Computed values

At the r2SCAN level, MgZnO2 [P-4m2] (-1% biaxial strain in the (001) plane) shows an orientation-averaged phonon thermal conductivity at room temperature of 34.98 W/(m·K), a κ$_L$ perpendicular to c at room temperature of 39.80 W/(m·K), a lattice thermal conductivity κ$_L$ along c at room temperature of 25.33 W/(m·K) and an average lattice thermal conductivity of the isotopically pure crystal at room temperature of 37.60 W/(m·K).
At the r2SCAN level, Na$_2$YScS$_4$ [P-3m1, #164] shows an orientation-averaged phonon thermal conductivity at room temperature of 4.402 W/(m·K), a κ$_L$ perpendicular to c at room temperature of 5.710 W/(m·K), a lattice thermal conductivity κ$_L$ along c at room temperature of 1.785 W/(m·K) and an average lattice thermal conductivity of the isotopically pure crystal at room temperature of 4.416 W/(m·K).